Calculated properties

[DFT (PBEsol)] Nb2WSi6 in C222: bulk modulus = 202 GPa
[r2SCAN meta-GGA] orthorhombic Zr4C3O in Cmmm, #65, V_C[0] (site 2 of 2), 32-atom host supercell: density of states within about 0.4 eV of the Fermi level = 0.264 states/eV per atom
[PBEsol+D3(BJ)] orthorhombic Cu2CdSiO4 in Pmn2_1, #31 (remark: doubtful: it includes the strain energy of another functional's geometry): formation energy = -1.39 eV/atom
[HSE06 hybrid DFT] BaHfSe3 in Cmcm, (001) surface, 13.0 Å film: surface energy = 0.37 J/m2
[HSE06 hybrid DFT] hexagonal Ti2Nb3CN4 in P-6m2, #187, N_C[0], 40-atom host supercell: density of states within about 0.4 eV of the Fermi level = 0.305 states/eV per atom
[optB88-vdW] tetragonal PdNiGe in P4/nmm, #129, As_Pd, 1 of 8 replaced: density of states within about 0.4 eV of the Fermi level = 0.355 states/eV per atom
[r2SCAN+rVV10] monoclinic La5Ir2O12 in C2/m, #12, Mn_Ir, 1 of 4 replaced: density of states within about 0.4 eV of the Fermi level = 0.165 states/eV per atom, spin polarisation near the Fermi level = 14.00 %, net spin moment of the cell = 1.996 μB, largest spin moment on one atom = 2.666 μB
[SOGGA] tetragonal Ta6WMo in I4/mmm, #139, (100)-oriented surface, thickness t = 11.4 Å: work function = 4.76 eV